| Compound | System | Theory | Remark | Result |
|---|---|---|---|---|
| amorphous InGaZnO4 of low density (5.24 g/cm³) | O atom (bonded to 3 In; 3.42 Å from the defect) at an O vacancy (charge 0; the missing O was bonded to 2 In and 1 Ga; nearest metals In at 1.7 Å, In at 1.8 Å, Ga at 2.2 Å, Ga at 2.9 Å and In at 3.4 Å) | LAK on r2SCAN geometries | such values missed their lab check; a learned potential made the glass | oxygen-17 quadrupolar coupling C_Q 5.20 MHz |
| a-Ga2O3 | O atom (bonded to 3 Ga at 1.83 to 2.11 Å), undefected host, quenched structure no. 1 | r2SCAN | such values missed their lab check; a learned potential made the glass | oxygen-17 quadrupolar coupling C_Q 4.97 MHz; EFG asymmetry parameter η 0.52 |
| amorphous multicomponent oxide with In, Ga and Zn cations in a mole ratio of 10:1:1 | O atom (bonded to 3 In; 2.79 Å from the defect) at an O vacancy (charge +2; the missing O was bonded to 4 In; nearest metals In at 2.1 Å, In at 2.4 Å, In at 2.6 Å, In at 2.6 Å and Zn at 3.4 Å) | LAK on r2SCAN geometries | such values missed their lab check; a learned potential made the glass | oxygen-17 quadrupolar coupling C_Q 4.30 MHz |
| amorphous multicomponent oxide with In, Ga and Zn cations in a mole ratio of 1:1:4 | O atom (bonded to 1 In and 3 Zn; 3.86 Å from the defect) at interstitial H (charge -1; as a hydroxyl; nearest metals Ga at 2.5 Å, In at 2.5 Å, In at 2.6 Å, In at 2.7 Å and Zn at 2.8 Å) | HSE06 on r2SCAN geometries | such values missed their lab check; a learned potential made the glass; it may ionize in a larger cell; metals trap two of the electrons, and in HSE06 such forms are almost never as stable as charge +1; includes a lasting rearrangement of the glass | oxygen-17 quadrupolar coupling C_Q 2.52 MHz |
| amorphous multicomponent oxide with In, Ga and Zn cations in a mole ratio of 1:2:1 | O atom (bonded to 2 In and 2 Zn; 3.83 Å from the defect) at an O vacancy (charge +2; the missing O was bonded to 1 In and 2 Ga; nearest metals Ga at 2.1 Å, In at 2.4 Å, Ga at 2.5 Å, Ga at 3.2 Å and Ga at 3.4 Å) | HSE06 on r2SCAN geometries | such values missed their lab check; a learned potential made the glass | oxygen-17 quadrupolar coupling C_Q -2.30 MHz |
| amorphous In-Ga-Zn oxide (In:Ga:Zn = 3:2:1) | O atom (bonded to 2 In and 2 Ga at 2.04 to 2.20 Å), defect-free, quenched sample 2 | r2SCAN | such values missed their lab check; a learned potential made the glass | oxygen-17 quadrupolar coupling C_Q -2.40 MHz; EFG asymmetry parameter η 0.69 |
| non-crystalline In-Ga oxide of metal composition In:Ga = 3:1 | O atom (bonded to 3 In and 1 Ga; 2.93 Å from the defect) at an O vacancy (charge 0; the missing O was bonded to 1 In and 2 Ga; nearest metals Ga at 1.6 Å, Ga at 1.9 Å, In at 2.0 Å, Ga at 3.2 Å and In at 3.2 Å) | r2SCAN | such values missed their lab check; a learned potential made the glass | oxygen-17 quadrupolar coupling C_Q -2.59 MHz; EFG asymmetry parameter η 0.22 |
| non-crystalline In-Ga oxide of metal composition In:Ga = 1:1 | O atom (bonded to 3 Ga; 3.03 Å from the defect) at an O vacancy (charge +2; the missing O was bonded to 1 In and 2 Ga; nearest metals Ga at 1.7 Å, Ga at 1.8 Å, In at 2.1 Å, Ga at 3.0 Å and Ga at 3.2 Å) | HSE06 on r2SCAN geometries | such values missed their lab check; a learned potential made the glass | oxygen-17 quadrupolar coupling C_Q 5.84 MHz |